Simulation summary

With r2SCAN, we obtain for Co2UB2(001) surface [I4/mmm] a surface formation energy of 2.20 J/m^2. Calculations on Cd3Na14Sb4O20(01-1) surface [P-1] with r2SCAN yield a surface formation energy of 1.02 J/m^2. With r2SCAN, we obtain for the (010) surface of Mg2Ta2Mo3N8 [Cmcm] a surface formation energy of 2.47 J/m^2. Calculations on Ga2CaTe4(211) surface [I-4] with r2SCAN yield a surface formation energy of 0.34 J/m^2. Calculations on the (10-10) surface of TlFe(CO3)(SeO3) [P31c] with r2SCAN+U+rVV10 yield a surface formation energy of 0.62 J/m^2. With PBEsol, we obtain for SnCdPtPd(111) surface [Cmcm] a surface formation energy of 1.07 J/m^2. With r2SCAN+rVV10, we obtain for the (101) surface of Ga2Al2GeSb2Te [P21212] a surface formation energy of 0.74 J/m^2. With r2SCAN, we obtain for Sc3AsS3(100) surface [Pm-3m] (remark: may be polar) a surface formation energy of 0.60 J/m^2. Calculations on the (111) surface of W6Fe6C [Fd-3m] with r2SCAN yield a surface formation energy of 3.19 J/m^2. With r2SCAN+rVV10, we obtain for In8As7PS32(100) surface [P-4] a surface formation energy of 0.39 J/m^2. With r2SCAN, we obtain for InZnZr(10-10) surface [P6_3/mmc] a surface formation energy of 1.42 J/m^2. Calculations on Cs2P2S6(010) surface [Immm] with r2SCAN yield a surface formation energy of 0.14 J/m^2. With r2SCAN, we obtain for Gd3Si2O6Cl5(001) surface [C2/m] a surface formation energy of 0.27 J/m^2. Calculations on Mo8AuNa15O32(110) surface [C2/m] with r2SCAN yield a surface formation energy of 0.56 J/m^2. Calculations on the (21-31) surface of Mn3Fe3BP2 [P-62m] with r2SCAN yield a surface formation energy of 2.03 J/m^2. With r2SCAN, we obtain for the (001) surface of Y2CO [I41/amd] a surface formation energy of 1.08 J/m^2.